Calculated properties

1. BeCa$_{2}$N$_{2}$ (#12): DFT-r2SCAN magnetic moment 0.00 Bohr magnetons per atom
2. CeO$_{3}$Rb$_{2}$ (#12): DFT-HSE06 magnetic moment 0.00 Bohr magnetons per atom